When the complex formed by a substitutional silicon impurity at the indium site and a substitutional silicon impurity at the indium site in c-In$_2$O$_3$ (in its lowest form at each charge) is calculated with HSE06 (remark: not checked against measurements), the change in formation energy at a hydrostatic volume change of -1.5% (charge +2, Fermi level at the valence band top) is -290 meV, the change in formation energy at a hydrostatic volume change of +1.5% (charge +2, Fermi level at the valence band top) is 262 meV, the change in formation energy at -2% biaxial strain in the (001) plane in the most favourable orientation (charge +2, Fermi level at the valence band top) is -569 meV, the change in formation energy at +2% biaxial strain in the (001) plane in the most favourable orientation (charge +2, Fermi level at the valence band top) is 153 meV, the change in formation energy at -1% strain under uniaxial stress along [110] in the most favourable orientation (charge +2, Fermi level at the valence band top) is -120 meV and the change in formation energy at +1% strain under uniaxial stress along [110] in the most favourable orientation (charge +2, Fermi level at the valence band top) is -33 meV. We ran HSE06 on the complex formed by a substitutional aluminum impurity at the silicon site and silicon on the hafnium site in hafnon (HfSiO$_4$) (in its lowest form at each charge) (remark: not checked against measurements) and found that its change in formation energy at a hydrostatic volume change of -1.5% (charge -1, Fermi level at the valence band top) is -80 meV, its change in formation energy at a hydrostatic volume change of +1.5% (charge -1, Fermi level at the valence band top) is 35 meV, its change in formation energy at -2% biaxial strain in the (001) plane (charge -1, Fermi level at the valence band top) is -732 meV, its change in formation energy at +2% biaxial strain in the (001) plane (charge -1, Fermi level at the valence band top) is 444 meV, its change in formation energy at -1% strain under uniaxial stress along [100] in the most favourable orientation (charge -1, Fermi level at the valence band top) is -188 meV and its change in formation energy at +1% strain under uniaxial stress along [100] in the most favourable orientation (charge -1, Fermi level at the valence band top) is 66 meV. We ran HSE06 on the complex formed by a substitutional hafnium impurity at the silicon site and a substitutional zirconium impurity at the silicon site in quartz (SiO$_2$) [P3$_2$21] (in its lowest form at each charge) (remark: the pair may not be bound; not checked against measurements) and found that its change in formation energy at a hydrostatic volume change of -1.5% (charge 0) is 132 meV, its change in formation energy at a hydrostatic volume change of +1.5% (charge 0) is -124 meV, its change in formation energy at -2% biaxial strain in the (001) plane (charge 0) is 348 meV, its change in formation energy at +2% biaxial strain in the (001) plane (charge 0) is -321 meV, its change in formation energy at -1% strain under uniaxial stress along [100] in the most favourable orientation (charge 0) is 53 meV and its change in formation energy at +1% strain under uniaxial stress along [100] in the most favourable orientation (charge 0) is -122 meV. We ran GGA-PBEsol on Ta on Nb's site in Nb [Im-3m] (remark: this method makes the host too soft in shear; a doubtful electronic state; this method missed its lab check) and found that its change in formation energy at a hydrostatic volume change of -1.5% is 3 meV, its change in formation energy at a hydrostatic volume change of +1.5% is -2 meV, its change in formation energy at -2% biaxial strain in the (110) plane is 13 meV, its change in formation energy at +2% biaxial strain in the (110) plane is 8 meV, its change in formation energy at -1% strain under uniaxial stress along [100] is 1 meV and its change in formation energy at +1% strain under uniaxial stress along [100] is 0 meV. When a substitutional nickel impurity at the aluminum site in rhombohedral perovskite LaAlO$_3$ (in its lowest form at each charge) is calculated with HSE06 (remark: rough, as the host's stress is far from linear; the supercell may bias an open shell's anisotropy; not checked against measurements), the change in formation energy at a hydrostatic volume change of -1.5% (charge 0) is 41 meV, the change in formation energy at a hydrostatic volume change of +1.5% (charge 0) is -41 meV, the change in formation energy at +2% biaxial strain in the (001) plane (charge 0) is -122 meV, the change in formation energy at -1% strain under uniaxial stress along [100] in the most favourable orientation (charge 0) is -26 meV and the change in formation energy at +1% strain under uniaxial stress along [100] in the most favourable orientation (charge 0) is -34 meV. We ran HSE06 on interstitial C next to interstitial F in 4H-SiC [P63mc] (in its lowest form at each charge) (remark: not checked against measurements) and found that its change in formation energy at a hydrostatic volume change of -1.5% (charge -3, Fermi level at the valence band top) is 446 meV, its change in formation energy at a hydrostatic volume change of +1.5% (charge -3, Fermi level at the valence band top) is -439 meV, its change in formation energy at -2% biaxial strain in the (001) plane (charge -3, Fermi level at the valence band top) is 907 meV, its change in formation energy at +2% biaxial strain in the (001) plane (charge -3, Fermi level at the valence band top) is -1459 meV, its change in formation energy at -1% strain under uniaxial stress along [100] in the most favourable orientation (charge -3, Fermi level at the valence band top) is -146 meV and its change in formation energy at +1% strain under uniaxial stress along [100] in the most favourable orientation (charge -3, Fermi level at the valence band top) is -431 meV. We ran HSE06 on the complex formed by a substitutional zinc impurity at the tin site and an oxygen monovacancy in tetragonal rutile SnO$_2$ (in its lowest form at each charge) (remark: not checked against measurements) and found that its change in formation energy at a hydrostatic volume change of -1.5% (charge 0) is 13 meV, its change in formation energy at a hydrostatic volume change of +1.5% (charge 0) is -30 meV, its change in formation energy at -2% biaxial strain in the (001) plane (charge 0) is -12 meV, its change in formation energy at +2% biaxial strain in the (001) plane (charge 0) is -102 meV, its change in formation energy at -1% strain under uniaxial stress along [100] in the most favourable orientation (charge 0) is 0 meV and its change in formation energy at +1% strain under uniaxial stress along [100] in the most favourable orientation (charge 0) is -6 meV. We ran HSE06 on Si on As's site next to Te on As's site in zinc-blende GaAs [F-43m] (in its lowest form at each charge) and found that its change in formation energy at a hydrostatic volume change of -1.5% (charge 0) is 81 meV, its change in formation energy at a hydrostatic volume change of +1.5% (charge 0) is -79 meV, its change in formation energy at -2% biaxial strain in the (001) plane in the most favourable orientation (charge 0) is 120 meV, its change in formation energy at +2% biaxial strain in the (001) plane in the most favourable orientation (charge 0) is -124 meV, its change in formation energy at -1% strain under uniaxial stress along [110] in the most favourable orientation (charge 0) is 29 meV and its change in formation energy at +1% strain under uniaxial stress along [110] in the most favourable orientation (charge 0) is -31 meV.